DFT results

We ran DFT-HSE06 on Ba6NiAu (P-31c) (+0.75% [1-100]/[0001] shear strain) and found that its density of states N(E) averaged over approximately EF ± 0.4 eV is 0.762 states/eV per atom, its strain energy is 0.064 meV/atom and its σ_shear is 0.055 GPa.
We ran GW (G0W0 from LDA) on CuAlF4 (P-43m) (P = 6 GPa) and found that its calculated lowest direct bandgap is 4.200 eV.
We ran MACE-MPA-0 (machine-learned potential) on Ca2Ni2O5 (P4/mmm) and found that its c44 is 43.81 GPa, its ν (Hill average) is 0.367, its longitudinal sound velocity vl (polycrystalline) is 6.059 km s⁻¹, its polycrystalline transverse sound velocity is 2.776 km s⁻¹ and its θD^el is 408.3 K.
We ran HSEsol on ordered Ta0.4Nb0.6 (I4/mmm) and found that its calculated E_gap is 0.00 eV.
When CrHfF6 (I4/mmm) (AFM, alternating (110) planes) is calculated with PBEsol+SOC (remark: doubtful: differences from other cells or methods may come from unequal k-meshes, smearings or other settings), the largest orbital moment magnitude on any atom is 0.020 μ_B.
When Au2Ag3 (I4/mmm) is calculated with SCAN (remark: doubtful: it includes the strain energy of another functional's geometry), the energy difference ΔE with respect to the R-3m phase is -15.70 meV/atom.
When Rh2Ni3 (Immm) is calculated with DFT-PBEsol, the atomic volume is 11.7 Å³ per atom.
We ran DFT-r2SCAN on PdPt5 (C2/m) (remark: doubtful: it includes the strain energy of another functional's geometry) and found that its ΔEf is -0.01 eV atom⁻¹.
When SrPb5Se6 (C2/m) (in the unit cell of SrCa5Se6) is calculated with DFT-HSE06, the mean nearest-neighbour distance is 2.998 Å and the average nearest-neighbor distance at the 6-coordinate Pb site is 3.000 Å.
We ran TM on TlSbF6 (R-3) (on the lattice of TlUF6) and found that its CBM effective mass is 1.02 mₑ.
When MoCoGe (Pnma) (P = 6 GPa) is calculated with DFT (LDA), the density of states N(E) averaged over approximately EF ± 0.4 eV is 0.895 states/eV per atom.
When ordered AgCNTe0.75S0.25 (Pm) ((001) plane strained biaxially by +4.5%, remaining dimensions unchanged) is calculated with DFT (LDA), the calculated E_gap is 1.63 eV.
When ordered Ta0.5Nb0.5N (P-3m1) is calculated with revTPSS, the atomic volume is 10.8 Å³ per atom.
We ran DFT-PBEsol on ordered AgIn0.5Ga0.5O2 (P-3m1) and found that its calculated E_gap is 0.38 eV.
When Na2ThSb2 (P-3m1) (+0.75% [1-100]/[11-20] shear strain) is calculated with HISS (remark: doubtful: the k-points may have missed a band edge, or a crossing of bands), the calculated lowest direct bandgap is 1.730 eV.
We ran DFT-r2SCAN on ordered Ta0.5Nb0.5Co2 (F-43m) and found that its ΔEf is -0.03 eV atom⁻¹.
We ran DFT-PBEsol on Ta7Ag6 (R-3m) and found that its atomic volume is 17.2 Å³ per atom.
When Na2LiCu3Ge6 (R32) is calculated with DFT-HSE06, the density of states N(E) averaged over approximately EF ± 0.4 eV is 0.197 states/eV per atom.
We ran rVV10 on Ni2PtAl3 (P3m1) ((10-10) plane strained biaxially by +0.5%) and found that its atomic volume is 14.0 Å³ per atom.
When zinc-blende beryllium sulfide (F-43m) ((001) plane strained biaxially by -1%) is calculated with DFT-PBEsol, the calculated E_gap is 2.80 eV. In the lab, unstrained BeS (F-43m) shows a band gap of 5.5 eV.
When Mg4GaPb (Fd-3m) is calculated with BEEF-vdW, the density of states N(E) averaged over approximately EF ± 0.4 eV is 0.355 states/eV per atom.
We ran HISS on Y2SnC (P63/mmc) and found that its atomic volume is 22.3 Å³ per atom.
We ran DFT-PBEsol on Mg5ZnSTe5 (P3m1) and found that its K0 is 40 GPa.
When Ba5Mn5O13 (P4/m) is calculated with DFT-HSE06 (remark: doubtful), the calculated E_gap is 0.30 eV.